MS1 run on hexagonal Ba₃CrN₃ (space group P6₃/m) finished: density of states within about 0.4 eV of the Fermi level = 0.141 states/eV per atom
r2SCAN+SOC run on hexagonal MoIr₃ (space group P6₃/mmc), point defect Ti_Ir, 1-in-18 replacement finished: density of states within about 0.4 eV of the Fermi level = 0.671 states/eV per atom
SG4 run on monoclinic Pt₄AuZn₁₀ (space group C2/m), point defect Au_Pt⁰ (site 2 of 2), 45-atom simulation cell finished: density of states within about 0.4 eV of the Fermi level = 0.331 states/eV per atom
LDA run on trigonal ZrTiVN₃ (space group P3m1), point defect Ta_Zr, 1-in-4 replacement (remark: doubtful: the cells may differ in a second way, such as a distortion that only some of them made, so their differences needn't come from the stated change) finished: density of states within about 0.4 eV of the Fermi level = 0.471 states/eV per atom
r2SCAN run on trigonal MoP (space group P3m1) finished: density of states within about 0.4 eV of the Fermi level = 0.393 states/eV per atom
PBEsol run on tetragonal Co₈Si (space group I4/mmm), point defect Fe_Co (next to 11 Co and 1 Si), 1-in-24 replacement finished: density of states within about 0.4 eV of the Fermi level = 1.143 states/eV per atom, spin polarisation near the Fermi level = -43.01 %, net spin moment of the cell = 33.31 μB, largest spin moment on one atom = 2.238 μB
r2SCAN run on hexagonal GeSe (space group P6₃/mmc) finished: density of states within about 0.4 eV of the Fermi level = 0.168 states/eV per atom
rVV10 run on monoclinic PdNb₂S₆ (space group C2/m), point defect Cl_S (site 1 of 3), 1-in-18 replacement finished: density of states within about 0.4 eV of the Fermi level = 0.205 states/eV per atom
r2SCAN run on tetragonal Hf₂NbAl (space group P4/mmm), point defect V_Al⁰, 32-atom simulation cell finished: density of states within about 0.4 eV of the Fermi level = 0.921 states/eV per atom
PBEsol run on CoCuAl (space group P3m1), Pt substituting for Cu, 11.1% Pt finished: density of states within about 0.4 eV of the Fermi level = 0.838 states/eV per atom, spin polarisation near the Fermi level = -37.37 %, net spin moment of the cell = 8.696 μB, largest spin moment on one atom = 0.994 μB
r2SCAN run on cubic FeIr₃ (space group Pm-3m) finished: density of states within about 0.4 eV of the Fermi level = 0.860 states/eV per atom, spin polarisation near the Fermi level = 23.40 %, largest spin moment on one atom = 3.276 μB
HSE06 run on orthorhombic Ir₁₂Cu₁₂Al₂₃Ga (space group Cmm2) finished: density of states within about 0.4 eV of the Fermi level = 0.064 states/eV per atom
WC run on rhombohedral BaAgZn₂ (space group R-3m), point defect Zn_Ag⁰, 32-atom simulation cell finished: density of states within about 0.4 eV of the Fermi level = 0.622 states/eV per atom
PBEsol run on tetragonal SrLa₂AlO (space group P4/mmm) finished: density of states within about 0.4 eV of the Fermi level = 0.567 states/eV per atom
HSE06 run on orthorhombic Ru₁₅Rh (space group Amm2), point defect V_Ru⁰ (site 1 of 11), 48-atom simulation cell finished: density of states within about 0.4 eV of the Fermi level = 0.678 states/eV per atom
LDA run on VWMoRu (space group F-43m) finished: density of states within about 0.4 eV of the Fermi level = 1.050 states/eV per atom